Q: What does HISS give for the (100) surface plane of NaHgPS₄ (#82) (15.9 Å slab) (remark: doubtful: the cells may differ in a second way, such as a distortion that only some of them made, so their differences needn't come from the stated change)?
A: The E_vac − E_CBM is 2.80 eV.

Q: What does rev-vdW-DF2 give for the (100) surface plane of WPd₃ (#59) (6.8 Å slab)?
A: The work function is 5.13 eV.

Task: estimate the SevenNet-0 (machine-learned potential) result for CoAuSn₄ (#166).
Answer: Voigt–Reuss–Hill shear modulus 14.08 GPa, Hill-averaged Young's modulus 39.65 GPa, elastic stiffness constant C11 83.44 GPa, elastic stiffness constant C12 59.66 GPa, elastic stiffness constant C13 67.35 GPa and elastic stiffness constant C33 98.85 GPa

Q: What does DFT (PBEsol) give for Y₄Ga₂N (#139)?
A: The lowest ω_opt(Γ) (< 0 if imaginary) is 85.30 1/cm.

Q: What does DD-r2SCANH give for Na₃BS₃ (#15)?
A: The calculated widest DOS gap near the Fermi level E_F is 4.923 eV and the calculated HOMO-LUMO gap is 4.923 eV.

Q: What does DFT (PBEsol) give for K at the Bi position in Bi₂Si₃O₉ (#176) (sublattice concentration 1/4)?
A: The cell length a is 6.777 angstrom, the lattice constant c is 9.882 angstrom, the doped-site bond distance d_avg, averaged over the 3 nearest neighbours is 2.663 angstrom and the ΔV/V (per-atom volumes) is 2.197 %.

Task: estimate the HSE06 hybrid DFT result for Sc substituting for Ca in Ca2In8Sn (Cmmm) (1 in 6).
Answer: substitution energy E_sub 0.13 eV

Task: estimate the SevenNet-l3i5 (machine-learned potential) result for ZrPtNi₃Pd (#160).
Answer: bulk modulus B 168 GPa

Q: What does r2SCAN+SOC give for As at the Si position in Zr₃SiC (#63) (As doping level: 16.7%)?
A: The density of states N(E) averaged over approximately E_F ± 0.4 eV is 0.539 states/eV per atom.

Q: What does SOGGA11 give for Ga substituting for Al in Pt5AlSi (P4/mmm) (1 in 4)?
A: The substitution energy E_sub is 1.28 eV.

Task: estimate the BEEF-vdW result for the (010) surface plane of Nb₂W₂Mo (#42) (9.0 Å slab).
Answer: work function 4.77 eV

Q: What does HSE06 hybrid DFT give for Ta₃NbMn₂ (#123)?
A: The calculated band gap is 0.00 eV.